ωB97M-V//ωB97X-D3(BJ) gives the gas-phase dissociation PH(NEtMe)2⁺ → P(NEtMe)2⁺ + H (remark: not checked against measurements) a dissociation energy at 0 K of 1.28 eV.
rev-vdW-DF2 gives the band of the Hf-O stretch of O bonded to Hf and Si (mixed with the Si-O stretch of O bonded to Hf and Si; motion of the slab's own bonds; one mode per cell) at the reacting site after the step O-H* + HfCl4 → O-HfCl3* + HCl on Si₀.₅Ge₀.₅(100) decorated with OH on each dimer's Si atom and H on its Ge atom, zigzag along the row (1.2 nm² supercell) (remark: one random arrangement of the alloy; the product may have lower forms) a harmonic vibrational frequency of 440 1/cm.
RPBE predicts that W (bcc) sigma-5 (310)[001] symmetric tilt boundary containing Ti (Γ = 1/0.79 atoms/nm²) (remark: only its sign in r2SCAN was checked against measurements) has a change in ideal work of separation per segregant atom, Rice-Wang thermodynamic model, segregant at its most favourable site on either fracture surface (negative if embrittling) of -0.88 eV.
harmonic transition-state theory on RPBE//rev-vdW-DF2 predicts that the reaction HI* → H* + I* on Ru(0001) precovered with 1.3 cod per nm² (1.59 nm² cell, cod: 1,5-cyclooctadiene) (remark: any barrier to entering the layer is left out; the saddle is mainly another motion than the bond's breaking) has a log10 γ (reaction probability per gas-phase collision with the surface, no blocking by the layer, 300 °C) of -2.5.
r²SCAN+rVV10//rev-vdW-DF2 gives the reaction Al(CH3)2Cl* → Al(CH3)Cl* + CH3* on Al/Ni-terminated NiAl(110) precovered with 3.0 (EtCp) per nm² (1.64 nm² cell) (remark: the same calculation in rev-vdW-DF2 missed its lab check on clean surfaces' barriers) an Ea,app (from the gas-phase reactant) of 0.47 eV.
PBEsol on HSE06 geometries predicts that substitutional Ge on the Al site neighboring substitutional Ge on the Al site in corundum (Al₂O₃) (charge -1, spin 1/2, about C1 symmetry, nucleus: Ge with 6 O at 2.05 to 2.31 Å, part of the defect, 3.43 Å from the atom with the most spin) (remark: this charge is never the stable one; the isotropic part lacks core polarization) has a ⁷³Ge Fermi contact hyperfine interaction of -12.4 MHz and a b(⁷³Ge) (hyperfine tensor with A∥ = a + 2b) of -0.08 MHz.
HISS gives substitutional Mn on the Ga site neighboring substitutional Ca on the Ga site in wurtzite GaN (P6₃mc, #186) (μ_tot(q = 0) = 3 μB, μ_tot(q = -1) = 4 μB) (remark: this method missed its lab check) a transition level ε(0/-1) measured from the VBM of 1.34 eV and a transition level ε(0/-1) measured down from the CBM of 2.72 eV.
TASK gives interstitial O near the interface of amorphous Al2O3 on amorphous InGa3Zn2O8 (2.2 Å into the amorphous InGa3Zn2O8 from interface 1, bonded to 1 Al + 1 In + 1 Zn at charge +2, bonded to 2 Al + 1 Ga + 1 Zn at charge -2) (remark: one site in one model; the glass itself may hold the carrier; includes a wider rearrangement of the stack; the defect moves or rebonds away from this site; not converged with the cell's size; its depth differs with its charge; the same calculation in HSE06 missed its lab check) a (0/-2) charge transition level above the VBM of amorphous InGa₃Zn₂O₈ of 0.69 eV.
LC-ωPBE-D3(BJ)/SMD//B3LYP-D4 predicts that the rupture of the Si–N linkage upon H₂PO₄⁻ attack on Si(NHSiH₃)F₂–NHSiH₃ (a molecular model of silicon nitride) in aqueous media (plus 3 explicit H2O, etchant conc. 1 M, proceeding associatively) (remark: this method missed its lab check; the change with temperature is unreliable; ωB97M-V's Si-N barriers are far below those from measured etch rates) has a log10 of the reaction rate per bond in 1/s from the Eyring equation at 80 °C with 1 M etchant of 5.5 and a log10 of the reaction rate per bond in 1/s from the Eyring equation at 160 °C with 1 M etchant of 5.1.
binary-encounter-Bethe (BEB) theory on G0W0 levels//ωB97X-D3(BJ) predicts that gaseous InMe2(GeH3) (name: (germyl)dimethylindium) (remark: this method missed its lab check) has a maximum total electron-impact ionization cross section of 16.3 Å².
harmonic transition-state theory on RPBE//rev-vdW-DF2 predicts that the formation of CHCHCHCHCH(ad) from an adsorbed Cp ligand on (100)-oriented iridium has a log10(kf/s⁻¹) at 200 °C of 2.6, a log10(kf/s⁻¹) at 300 °C of 4.4, a log10(kf/s⁻¹) at 400 °C of 5.6 and a log10(k_rev/s⁻¹) at 300 °C of 7.6.
HSE06 on r²SCAN geometries predicts that heavily In-doped Si₃Ge (P-4m2) with 3.12% substitution on the Ge sublattice (3.8×10²⁰ cm⁻³) (ordered alloy, neutral dopants in a periodic supercell, undoped r2SCAN lattice parameters, without SOC) (remark: this method missed its lab check) has a computed doping-induced change in the separation of the host-like conduction and valence band edges of -0.130 eV.
binary-encounter-Bethe (BEB) theory on G0W0 levels//ωB97X-D3(BJ) gives gaseous FeCl3 (name: iron trichloride) (remark: not checked against measurements) a Maxwell-averaged electron ionisation rate coefficient ⟨σv⟩ at Te = 2 eV of 2e-16 m³/s, a Maxwell-averaged electron ionisation rate coefficient ⟨σv⟩ at Te = 3 eV of 2.1e-15 m³/s, a Maxwell-averaged electron ionisation rate coefficient ⟨σv⟩ at Te = 5 eV of 1.6e-14 m³/s and a Maxwell-averaged electron ionisation rate coefficient ⟨σv⟩ at Te = 10 eV of 8.7e-14 m³/s.
harmonic transition-state theory on optB88-vdW//rev-vdW-DF2 gives CoCl₂* → CoCl* + Cl* on Al/Co-terminated CoAl(110) with 5.5 preadsorbed C₂H₅ per nm² (0.91 nm² surface supercell) (remark: the same calculation in rev-vdW-DF2 missed its lab check on clean surfaces' barriers; the program warned about an electronic state; the layer rearranges into a higher form than its reference, and a lower one may exist; the saddle has no imaginary mode on a rigid slab; the search may have missed a lower arrangement of the layer) a log10 of the reverse rate constant in s⁻¹ at 300 °C, per site at unit coverages of 3.6.
HSE06 on r²SCAN geometries predicts that an O atom (bonded to 2 Ga and 1 Zn; 3.64 Å from the defect) at an O vacancy (charge +2; the missing O was bonded to 1 Ga and 3 Zn; nearest metals Zn at 1.7 Å, Zn at 2.4 Å, Ga at 2.4 Å, Zn at 3.0 Å and Ga at 3.3 Å) in amorphous oxide with a metal composition of In:Ga:Zn = 1:1:2 (remark: such values missed their lab check; a learned potential made the glass; includes a lasting rearrangement of the glass) has a ¹⁷O quadrupole coupling constant (C_Q) of -3.42 MHz.
hybrid DFT (HSE06) predicts that C on O's site next to Ca on Hf's site in monoclinic HfO2 (P21/c) (charge -1, spin 1/2, on the O site with 3 Hf at a mean 2.08 Å, about C1 symmetry, nucleus: O with 1 C at 1.47 Å and 3 Hf at 2.19 to 2.23 Å, 1.47 Å from the atom with the most spin) has a ¹⁷O A_iso of -10.1 MHz, a uniaxial hyperfine constant b of the oxygen-17 nucleus (A∥ = a + 2b) of -11.3 MHz, a ¹⁷O quadrupole coupling constant of -7.04 MHz, a quadrupolar asymmetry parameter ηQ of 0.42, a Voronoi atomic spin population ρ of 0.069 electrons and a s-projected spin magnetization within the atom's PAW sphere of 0.001 electrons.